DFT results

r2SCAN+rVV10 gives rock-salt PbSe (Fm-3m, No. 225) (input structure in space group R3m) a theoretical density of 8.210 g/cm^3, a mean nearest-neighbour (NN) spacing of 3.070 angstrom, a unit-cell edge length a of 6.140 angstrom and a minimum distance from Pb to any other atom of 3.070 angstrom. Experimentally, PbSe (Fm-3m) has a density of 8.1 g/cm³ (clausthalite, cubic, single crystal) and a = 6.15 Å (NaCl type). DFT-r2SCAN predicts that ordered HgS0.75Se0.25 (Pm, No. 6) has a theoretical density of 7.503 g/cm^3, a mean nearest-neighbour (NN) spacing of 2.582 angstrom, a unit-cell edge length a of 6.938 angstrom, a cell length b of 4.238 angstrom, a c of 7.357 angstrom and a β (conventional cell) of 90.03 °. DFT-PBE gives gamma-Mg2SiO4 a theoretical density of 3.450 g/cm^3, a mean nearest-neighbour (NN) spacing of 1.797 angstrom, a unit-cell edge length a of 8.152 angstrom and a mean Mg-site bond distance (CN = 6) of 2.088 angstrom. When Mg2SiO4 (Fd-3m) is measured, the density is 3.563 g/cm³ (ringwoodite) and a = 8.082 Å (spinel). DFT-r2SCAN predicts that ordered In0.5Ga0.5S (I222, No. 23) has a theoretical density of 4.399 g/cm^3, a mean nearest-neighbour (NN) spacing of 2.540 angstrom, a unit-cell edge length a of 6.321 angstrom, a cell length b of 7.677 angstrom, a c of 7.737 angstrom and a mean S-site bond distance (CN = 2) of 2.394 angstrom.